Computed values

rhombohedral ScCu4Zn2Al (R-3m)
functional: r²SCAN
mean interband ε″ (800–2500 nm): 36

LuTiSi (P4/nmm)
functional: r²SCAN
mean interband ε″ (800–2500 nm): 22

rhombohedral Zr6CBi (R-3)
functional: r²SCAN
mean interband ε″ (800–2500 nm): 37

orthorhombic Ti3Al (trititanium aluminide) (Pmmn)
functional: r²SCAN
mean interband ε″ (800–2500 nm): 40

tetragonal Sc5As4S (I4/m)
functional: r²SCAN
mean interband ε″ (800–2500 nm): 4.0

rhombohedral InZr4Se8 (R-3m)
functional: r2SCAN+rVV10
mean interband ε″ (800–2500 nm): 4.2

Ti4RuCu (P4/mmm)
functional: r²SCAN
mean interband ε″ (800–2500 nm): 36

rhombohedral La6CoRhPt2 (R3)
functional: r²SCAN
mean interband ε″ (800–2500 nm): 37

hexagonal Ti3Rh2Pd3 (P-62m)
functional: r²SCAN
mean interband ε″ (800–2500 nm): 48

monoclinic CoAlSi (P2_1/m)
functional: r²SCAN
mean interband ε″ (800–2500 nm): 22

tetragonal YTa2Ga4 (I4/mmm)
functional: r²SCAN
mean interband ε″ (800–2500 nm): 28

tetragonal YSc2In9 (P4/mmm)
functional: r²SCAN
mean interband ε″ (800–2500 nm): 36

tetragonal MgTiPt14 (P4/mmm)
functional: r²SCAN
mean interband ε″ (800–2500 nm): 67

orthorhombic YSc5Au6 (Immm)
functional: r²SCAN
mean interband ε″ (800–2500 nm): 23

tetragonal SrLaMg2Ru (P4/mmm)
functional: r²SCAN
mean interband ε″ (800–2500 nm): 20

Pd2Au (Immm)
functional: r²SCAN
mean interband ε″ (800–2500 nm): 36

tetragonal Ca2NiO4 (I4/mmm)
functional: r2SCAN+U
mean interband ε″ (800–2500 nm): 5.3

orthorhombic Cu2Ag3Au2 (Cmmm)
functional: r²SCAN
mean interband ε″ (800–2500 nm): 30

PdPtZn (Pm)
functional: r²SCAN
mean interband ε″ (800–2500 nm): 39

orthorhombic Sm3Ir2Si2 (Cmcm)
functional: r²SCAN
mean interband ε″ (800–2500 nm): 30

BaAgAuSn2 (I-4m2)
functional: r²SCAN
mean interband ε″ (800–2500 nm): 14

Y4Pd2Zn (R-3m)
functional: r²SCAN
mean interband ε″ (800–2500 nm): 42

tetragonal Ag12GaSn3 (P4/mmm)
functional: r²SCAN
mean interband ε″ (800–2500 nm): 29

orthorhombic TaW3Mo4 (Pmmm)
functional: r²SCAN
mean interband ε″ (800–2500 nm): 29

tetragonal HfPd6Cu (P4/mmm)
functional: r²SCAN
mean interband ε″ (800–2500 nm): 34

tetragonal Ti4CrAl3 (P4/mmm)
functional: r²SCAN
mean interband ε″ (800–2500 nm): 33

monoclinic Nb2NiP (P2_1/m)
functional: r²SCAN
mean interband ε″ (800–2500 nm): 33

tetragonal TiGeSe (P4/nmm)
functional: r²SCAN
mean interband ε″ (800–2500 nm): 13

Ti4AlSnC2 (P-6m2)
functional: r²SCAN
mean interband ε″ (800–2500 nm): 27

La4Pt3Cu (Pmm2)
functional: r²SCAN
mean interband ε″ (800–2500 nm): 22

orthorhombic ErPdSn (Pnma)
functional: r²SCAN
mean interband ε″ (800–2500 nm): 19

tetragonal Ag3Au4Ge (I4/mmm)
functional: r²SCAN
mean interband ε″ (800–2500 nm): 40